{"formula": "Co", "sg": "P63/mmc, no. 194", "case": "(0001)[1-100] shear with a fixed superimposed hydrostatic pressure of 8 GPa, other stresses relaxed to their hydrostatic values, stress and strain in excess of the hydrostatic preload", "xc": "GGA-PBEsol", "magnetic moment (per 2-atom cell, at 10.5% shear strain) [μB]": 3.13, "magnetic moment (per 2-atom cell, at 14% shear strain) [μB]": 3.18}